When LaCoPoO6 (P312, no. 149) is calculated with DFT (PBEsol) (remark: doubtful), the static εr is 19.
We ran DFT-LDA on InAlPSb (R3m, no. 160) and found that its cell volume per atom is 26 Å³/atom.
We ran DFT-LDA on Mg2RhAlIn2 (C2/m, no. 12) (remark: doubtful: it includes the strain energy of another functional's geometry) and found that its Mg2RhAl3–Mg2RhIn3 mixing energy (R-3m endmembers as reference) is 14.19 meV per atom.
When Mg2HgPb (Fm-3m, no. 225) is calculated with BLYP (remark: without LO-TO splitting), the highest Γ-point phonon frequency is 145 cm-1.
We ran MACE-MPA-0 (machine-learned potential) on Ti4Cu3Hg (I4/mmm) and found that its E_form is 0.0 eV atom⁻¹.
When Ru3Ir (P63/mmc, no. 194) is calculated with DFT (PBEsol), the bulk resistivity at room temperature is 7 μΩ-cm.
When ZnInAlO4 (Imma, no. 74) is calculated with PET-MAD-S 1.6 (machine-learned potential), the lowest zone-center optical phonon frequency (negative if imaginary) is 103.6 cm-1, the isotropic average of the lattice thermal conductivity tensor at 300 K is 13.18 W/mK and the average lattice thermal conductivity of the isotopically pure crystal at 300 K is 13.31 W/mK.
When AgRhS2 (R-3m, no. 166) is calculated with PET-OMat-S (machine-learned potential), the E_form is -0.4 eV atom⁻¹.
We ran r2SCAN meta-GGA on CdMg3ZnS2Te3 (Cm, no. 8) (-2.4% equibiaxial strain in (001)) and found that its E_strained − E_unstrained is 6.466 meV per atom and its mean in-plane stress σ∥ (positive = tensile) is -1.538 GPa.
We ran HISS on kesterite-type Cu2MnGeS4 and found that its cell volume per atom is 19 Å³/atom.
We ran r2SCAN meta-GGA on BaCu2GeS4 (P3121, no. 152) (+1.6% equibiaxial strain in (0001)) (remark: without LO-TO splitting) and found that its highest Γ-point phonon frequency is 382 cm-1.
When TiNbCoSi2 (I-4m2, no. 119) is calculated with DFT (PBEsol), the density of states within about 0.2 eV of the Fermi energy is 0.876 states/eV per atom, the electron spin polarization in an energy window around EF is 7.32 % and the largest on-site spin moment is 1.063 Bohr magnetons.